[r2SCAN ΔSCF on r2SCAN+rVV10 geometries] clean Pd(111) surface, surface Pd atom (bonded to H and 9 Pd, and to Si of the adsorbate; 0.1 Å above the adsorbate-free surface's top heavy atom; one of 3 alike) beside reacted SiH3(NiPr2) (split into C6H14NSi (on Pd) and 3 × H (on Pd)), at a coverage of 0.95/nm² (remark: its lab check passed, but had no case like this; other products may be lower): Pd 3d5/2 binding energy (referenced to the Fermi level, calibrated to one measured line) = 336.07 eV, Pd 3d5/2 BE shift from the substrate signal = 0.98 eV, ΔBE_initial(Pd 3d5/2) vs. substrate peak = 0.38 eV, Pd 3d5/2 final-state shift vs. the substrate line = 0.60 eV